Ag1 Te1(100) surface (space group Fm-3m, no. 225) was studied in DFT (r2SCAN), where its surface formation energy equals 0.3 J/m².
Within DD-r²SCANH with spin-orbit coupling, cubic perovskite RbMgF3 is found to have a calculated bandgap energy of 13.3 eV.